Mg$_6$CdZnSe$_8$ [#65], +1% isotropic strain within the (100) plane by CHGNet 0.3.0 (machine-learned potential) => strain-induced change in total energy 0.751 meV atom⁻¹, average in-plane stress (tensile positive) 0.632 GPa
copper(I) tetrachloroaluminate [#112], under uniaxial strain of -0.5% in the [001] direction by MACE-MPA-0+D3(BJ) (machine-learned potential) => strain-induced change in total energy 0.025 meV atom⁻¹, uniaxial normal stress (compression negative) -0.067 GPa
HfPtSSe$_3$, isolated sheet, biaxially strained in plane by +3% by PBEsol => strain-induced change in total energy 16.64 meV atom⁻¹, mean in-plane 2D stress (positive = tensile) 2.335 N/m
TaIrAl$_2$ [#119], under uniaxial strain of +1.2% in the [110] direction by MACE-MPA-0 (machine-learned potential) => strain-induced change in total energy 1.362 meV atom⁻¹, uniaxial normal stress (compression negative) 2.323 GPa
Hf2ZrSi3N8 [P1], -2% biaxial strain in the (010) plane by MACE-MPA-0+D3(BJ) (machine-learned potential) => strain-induced change in total energy 9.129 meV atom⁻¹, average in-plane stress (tensile positive) -6.574 GPa
Tl$_2$Ga$_2$SeTe$_3$ [#42], +1.5% strain along the [100] axis, no transverse cell relaxation by MACE-MPA-0 (machine-learned potential) => strain-induced change in total energy 1.451 meV atom⁻¹, uniaxial normal stress (compression negative) 0.985 GPa
HfTi$_2$SiO$_8$ [#6], +3% strain along the [010] axis, no transverse cell relaxation by MACE-MPA-0+D3(BJ) (machine-learned potential) => strain-induced change in total energy 11.62 meV atom⁻¹, uniaxial normal stress (compression negative) 11.76 GPa
SnSi3C4 [P-43m], +1% uniaxial strain along [111], other dimensions held by LDA => strain-induced change in total energy 1.677 meV atom⁻¹, uniaxial normal stress (compression negative) 4.753 GPa
Fe$_6$PdNi [#123], -4.5% isotropic strain within the (001) plane by EAM (force field) (remark: doubtful: it relaxed to a cell whose proportions differ from the given one's by over 8%) => strain-induced change in total energy 20.99 meV atom⁻¹, average in-plane stress (tensile positive) -5.341 GPa
phosphorus, isolated sheet, biaxially strained in plane by -0.8% by revPBE => strain-induced change in total energy 1.213 meV atom⁻¹, mean in-plane 2D stress (positive = tensile) -0.618 N/m
CsCl-type ruthenium monosilicide [#221], +2% isotropic strain within the (001) plane by RPBE => strain-induced change in total energy 15.75 meV atom⁻¹, average in-plane stress (tensile positive) 9.691 GPa
Li5NCl2 [R-3m], +1.5% uniaxial strain along [1-100] by PBEsol => strain-induced change in total energy 0.693 meV atom⁻¹, uniaxial normal stress (compression negative) 1.090 GPa